| crystal | functional | remark | result |
|---|---|---|---|
| NaW2O2Br6 homobilayer | r²SCAN+rVV10 | this method failed a lab check: normal stiffness | normal stiffness 44.3 GPa/nm |
| bilayer LuCl(OH)2 | r²SCAN+rVV10 | this method failed a lab check: normal stiffness | normal stiffness 166.1 GPa/nm |
| GeP2S6 homobilayer | r²SCAN+rVV10 | - | normal stiffness 56.4 GPa/nm; shear stiffness 12.5 GPa/nm; gap between the layers' outermost nuclei 3.210 Å |
| NbSeS homobilayer | r²SCAN+rVV10 | - | normal stiffness 85.8 GPa/nm; shear stiffness 25.7 GPa/nm; gap between the layers' outermost nuclei 2.858 Å |
| bilayer InBr3 | r²SCAN+rVV10 | this method failed a lab check: normal stiffness | normal stiffness 37.9 GPa/nm |
| LiAuI4 homobilayer | r²SCAN+rVV10 | this method failed a lab check: normal stiffness | normal stiffness 43.5 GPa/nm |
| bilayer BiS2 | r²SCAN+rVV10 | this method failed a lab check: normal stiffness | normal stiffness 59.0 GPa/nm |
| NiTe homobilayer | r²SCAN+rVV10 | - | normal stiffness 106.3 GPa/nm; shear stiffness 30.0 GPa/nm; gap between the layers' outermost nuclei 2.972 Å |